First-principles data

When the reaction Si3H8(g) → Si2H5* + SiH3* (dissociative adsorption; the two halves go to facing atoms of two dimer rows) at whichever two nearby dimer atoms give the lowest path (bare Si and bare Si) on 2×1 reconstruction of the clean Si(001) surface (2.36 nm² cell) is calculated with HSE06-D3(BJ)//r2SCAN+rVV10 (remark: not checked against measurements), the adsorption energy before reaction (negative if bound) is -1.05 eV and the E(product, best site found) − E(separated reactants) is -3.04 eV.